First-principles data

With PBE0-D3(BJ), we obtain for the gas-phase reaction ZrF3 → ZrF2 + F a length of the Zr-F bond to the dissociating ligand before dissociation of 1.900 Å, a sum of Wiberg-Mayer bond orders to the leaving ligand of 0.84, a compliance-based force constant of the bond that breaks of 390 N/m, a sum of Bader atomic charges over the leaving ligand in the reactant of -0.72 e and a vertical bond dissociation energy, electronic energy only of 666 kJ/mol. With PBE0-D3(BJ), we obtain for the gas-phase reaction ZrCp2F2 → ZrCp2F + F a length of the Zr-F bond to the dissociating ligand before dissociation of 1.937 Å, a sum of Wiberg-Mayer bond orders to the leaving ligand of 0.77, a compliance-based force constant of the bond that breaks of 317 N/m, a sum of Bader atomic charges over the leaving ligand in the reactant of -0.73 e and a vertical bond dissociation energy, electronic energy only of 609 kJ/mol.